Calculated properties

Compound	Space group	Theory	Volume-normalized absorption cross section of a small nanosphere in water (400–700 nm) [μm²/μm³]	Volume-normalized absorption cross section of a small nanosphere in water (700–1350 nm) [μm²/μm³]
Cs3In2I5Br2	I4/mmm, tetragonal	r²SCAN+rVV10	3.5	17
BiRh2Te2	P6_3/mmc, hexagonal	r²SCAN+rVV10	17	4.7
Ca2PdAg	P2_1/m, monoclinic	r²SCAN	34	6.6
MgAu4Zn3	P4/mmm, tetragonal	r²SCAN	11	2.2
Ca2MgIr2Sn3	Cm	r²SCAN	19	7.1
AgIn6Sn2	C2/m, monoclinic	r²SCAN	6.1	1.8
Sr2Mg2Ga	C2/c	r²SCAN	25	4.8
ScRh3B2	P6/mmm, hexagonal	r²SCAN	14	6.3
Zr2BCl2	R-3m, rhombohedral	r²SCAN+rVV10	17	13
Pt12AgZn3	P4/mmm	r²SCAN	15	3.0
CuZn2SnSe4	I-42m	r²SCAN+rVV10	7.5	4.2
ScZrTi	P-6m2, hexagonal	r²SCAN	14	4.8
CrSi2-type TaGe2	-	r²SCAN	7.5	4.0
BaAg2GaAl	Imm2	r²SCAN	21	4.5
MgTiRhZn	P4mm	r²SCAN	11	5.0
La5Ag4In	P4/mmm, tetragonal	r²SCAN	24	6.6